DFT results

The reaction In(CH3)3(g) + H* → In(CH3)2* + CH4(g) (exchange with a surface group; the molecule's C atom bonds to the surface group's H atom, and the rest of the molecule stays on the surface) at a surface N adatom on GaN (0001) growth surface, 2×2, with N adatoms and H surface coverage (1.05 nm² surface cell) was studied in HSE06-D3(BJ)//r²SCAN+rVV10 (remark: not checked against measurements), where its E_a (relative to the adsorbed state) equals 1.45 eV, its transition-state energy relative to the separated reactants equals 0.36 eV, its energy barrier of the reverse surface reaction, from adsorbed products equals 1.57 eV and its overall activation energy, largest rise from any state to a later one, with desorption included equals 1.45 eV.
Within PBE0-D3(BJ)/SMD//B3LYP-D4, Si–N bond cleavage by F⁻ in the silicon nitride cluster model Si(NHSiH3)(OH)2-NHSiH3 in aqueous solution (associative pathway, 3 additional explicit waters, etchant concentration 1 mol/L) (remark: this method missed its lab check) is found to have a ΔG(separated reactants → reactant complex) at 25 °C of 16.6 kJ mol⁻¹, a G_rel of the 1st TS (forming Si–F bond, 25 °C, zero at separated reactants) of 53.7 kJ mol⁻¹, a G(first intermediate, adduct) − G(separated reactants) at 25 °C of 36.3 kJ mol⁻¹, a ΔG of the second intermediate vs. separated reactants (adduct, 25 °C) of 59.7 kJ mol⁻¹, a relative Gibbs energy of TS3 (Si-N scission and H transfer, 25 °C, separated reactants = 0) of 64.1 kJ mol⁻¹ and a Gibbs energy ΔG of the post-reactive complex relative to the reactants at infinite separation (25 °C) of 2.2 kJ mol⁻¹.
the Σ49 (9-14)[11-2] symmetric tilt grain boundary in fcc Rh was studied in PBEsol (remark: the same calculation in r2SCAN missed its lab check), where its grain boundary energy equals 1.806 J/m^2.
Within PBEsol, substitutional H on the O site in sapphire (Al2O3) (q = -1, H displaced from the lattice site on relaxation, similar to a vacancy–interstitial complex) is found to have a distance r(H–O) to the 3rd–4th nearest O (counting atoms neighbouring H or its initial position) of 2.19 angstrom, a stretching constant k(H–O) for the 3rd–4th nearest O among atoms neighboring H or its starting site of 3.4 eV/Å², a H–O distance (5th nearest O among the neighbors of H and of its original site) of 2.28 angstrom, a longitudinal spring constant between hydrogen and its 5th nearest oxygen atom among the neighbors of its relaxed and initial positions of 2.9 eV/Å², an interatomic distance from H to its 3rd nearest Al among the neighbours of H and of its original site of 2.51 angstrom and a longitudinal spring constant between hydrogen and its 3rd nearest aluminum atom among the neighbors of its relaxed and initial positions of -0.1 eV/Å².
Within ωB97X-D3(BJ), gaseous Ga(O)Me⁻ (doublet, anion of: methyloxogallium) is found to have a Ga–O separation of 1.715 angstrom, a Ga–C separation of 2.052 angstrom and a C–Ga–O angle of 126 °.
An O atom (of a hydroxyl; neighbours In at 2.11 Å (which has 5 O), In at 2.25 Å (6 O); H at 0.980 Å; 0.98 Å from the defect) at interstitial H (charge -1; as a hydroxyl; nearest metals In at 2.5 Å, Zn at 2.7 Å, In at 2.8 Å, In at 2.8 Å and In at 3.1 Å) in amorphous multicomponent oxide with In, Ga and Zn cations in a mole ratio of 2:1:3 was studied in LAK on r²SCAN geometries (remark: such values missed their lab check; a learned potential made the glass; it may ionize in a larger cell; metals trap two of the electrons, and in HSE06 such forms are almost never as stable as charge +1; includes a lasting rearrangement of the glass), where its ¹⁷O quadrupolar coupling constant C_Q equals -6.12 MHz and its η_Q equals 0.48.
Within PBEsol with a finer k-mesh on r²SCAN+rVV10 geometries, a shorted capacitor of tetragonal (P4mm) BaTiO3 (001) between Al(001) electrodes (16 cation planes thick, ending in TiO2 below and BaO above, fcc Al strained to fit the film, abrupt single-domain model, polarized away from the top interface) (remark: the same calculation in HSE06 missed its lab check; an electrode reconstructed; carriers spilled into the film in r2SCAN+rVV10, so barriers and fields reflect a pinned band edge, not the interface) is found to have a φ_Bn at the interface where P points from the electrode into the film of -0.39 eV, an electron Schottky barrier height with polarization pointing toward the interface of -0.13 eV, a p-type SBH (polarization away from the interface) of 2.20 eV and a hole barrier height for polarization directed toward the interface of 1.94 eV.
the splitting of surface-bound (CH3)3CNH2 into surface-bound CH3C(CH3)CH3 and NH2 on the nitrogen-terminated (10-11) face of the epsilon phase of TaN was studied in rev-vdW-DF2 (remark: this method missed its lab check; further bonds break past the saddle), where its barrier height from the adsorbed reactant to the transition state equals 1.18 eV and its transition-state level on the energy profile, with the gas-phase reactant as zero equals -0.78 eV.
The band of the O-H stretch of hydrogen-bonded OH bonded to Si (the highest in wavenumber of 3 such; one mode per cell) at the reacting site before the step O-H* + O-Hf(C5H5)(NMe2)2* → (O)2Hf(C5H5)(NMe2)* + HNMe2 (earlier: HfCp(NMe2)3 binds at O-H and loses NMe2 as HNMe2) on amorphous SiO2 with a surface OH density of 4.1 nm⁻² (cell area 1.5 nm²) was studied in r²SCAN+rVV10 (remark: not checked against measurements; one small patch, and a learned potential made the glass), where its IR intensity per cell with the field normal to the surface equals 37 km/mol.
Within r²SCAN+rVV10, Ir6 cluster on Mo(110) (most stable configuration found, no reaction with the surface) (remark: this method missed its lab check) is found to have an average adatom–adatom binding energy per atom of the cluster, isolated-adatom reference (positive = attractive) of 0.26 eV, a single-atom removal energy, referenced to an isolated adatom on the surface of 0.34 eV, an energy per atom relative to the bulk metal of -0.10 eV, a per-atom atomization energy of the supported cluster, to free atoms and the bare surface of 7.68 eV, an energy required to break up into separate 4- and 2-atom clusters on the surface of 0.72 eV and an energy required to break up into separate 3- and 3-atom clusters on the surface of 0.76 eV.
The reaction [C4H9S]* + SiH2I2 → I* + [C4H9S]SiH2I* at a full inhibitor layer of butanethiol (bound by BuSH → C4H9S* + ½ H2; 6.1 per nm²) on clean Cu(111) (1.48 nm² supercell) was studied in optB88-vdW//r²SCAN+rVV10 (remark: not checked against measurements; a product has no bond to the surface, and might desorb), where its reaction energy from the separated reactants to the adsorbed products equals 0.25 eV.
Within harmonic transition-state theory on RPBE//rev-vdW-DF2, the reaction Ni(tmeda)Cl2* + H* → Ni(tmeda)Cl* + HCl* on Ni/Si-terminated NiSi(111) (tmeda: tetramethylethylenediamine) (remark: only an estimate, as no saddle converged; further bonds break past the saddle) is found to have a log₁₀(k_1/s⁻¹), forward step, per site with θ = 1 for each adsorbed reactant, T = 200 °C of -1.3, a log₁₀(k_1/s⁻¹), forward step, per site with θ = 1 for each adsorbed reactant, T = 300 °C of 1.2, a log₁₀(k_1/s⁻¹), forward step, per site with θ = 1 for each adsorbed reactant, T = 400 °C of 2.9 and a log₁₀(k_−1/s⁻¹), reverse step, per site with θ = 1 for each reacting adsorbate, T = 300 °C of 1.0.
Within TASK on r²SCAN+rVV10 geometries, the short-circuited RhAl(001)/wz-Al0.67Sc0.33N(0001)/RhAl(001) heterostructure with each electrode terminated by its Rh plane (thickness 8 cation layers, zigzag-chain ordering of the minority cation, RhAl in the CsCl structure strained to the film's in-plane lattice, single domain, abrupt interfaces) (remark: the same calculation in HSE06 missed its lab check; the electrode is strained by up to 5.3%) is found to have a φ_Bn at the interface where P points from the electrode into the film of 2.31 eV, an electron Schottky barrier height with polarization pointing toward the interface of 1.29 eV, a p-type SBH (polarization away from the interface) of 1.39 eV and a hole barrier height for polarization directed toward the interface of 2.41 eV.
AlCl2I(a) → AlClI(a) + Cl(a) on RhAl(110)-Al/Rh was studied in optB88-vdW//rev-vdW-DF2 (remark: this method puts whole depositions too far uphill; a pose with a barely broken bond is lower), where its reaction energy relative to isolated adsorbed species, without coadsorbate interactions equals 0.06 eV.
Within ωB97M-V/C-PCM//B3LYP-D4, silicon–oxygen bond rupture by HF together with a second HF in water for the Si(CH3)(OH)2–OSiH3 cluster representing a low-k organosilicate (explicit solvation by 3 extra waters, 1 molar etchant in preassociated form, associative channel) (remark: this method missed its lab check; the change with temperature is unreliable) is found to have a common logarithm of the transition-state theory (TST) rate per bond per second with 1 molar pre-associated etchant at 80 °C of -0.2.
The reaction O-Hf(NEtMe)3* + H2O → O-Hf(NEtMe)2(OH)* + HNEtMe (co-reactant's ligand exchange; following O-H* + Hf(NEtMe)4 → O-Hf(NEtMe)3* + HNEtMe; the grafted Hf is bonded to two O and one OH of the surface) on hydroxylated monoclinic ZrO2(001), with 7.5 bridging OH per nm² (1.07 nm² cell) was studied in ωB97M-V//r²SCAN+rVV10 (remark: r2SCAN+rVV10 missed its lab check on barriers; a higher saddle may lie on the way; the barrier may be largely the molecule's release from another site), where its E_a (relative to the adsorbed state) equals 0.83 eV, its transition-state energy relative to the separated reactants equals -0.11 eV and its energy barrier of the reverse surface reaction, from adsorbed products equals 1.20 eV.